DFT results

Task: estimate the hybrid DFT (HSE06) result for Gaᵢ× in Ga₂AlNP₂ (Cm) (36-atom cell).
Answer: theoretical widest band gap in the vicinity of the Fermi level 0.390 eV and theoretical occupied-unoccupied gap 0.000 eV